According to PBEsol, Li-site Ni in antifluorite Li2O (1-in-32 replacement) has a total magnetization of the cell of 1 μB and a largest atomic spin magnetic moment of 0.855 μB.